Formula & Symmetry & System & Theory & Median free path (heat carriers) [nm] & Median speed (heat carriers) [km/s] & Median lifetime (heat carriers) [ps] \\
\hline
RbNb$_{2}$PS$_{10}$ & Pc & for T = 300 K & r2SCAN & 2.9 & 1.5 & 2.0 \\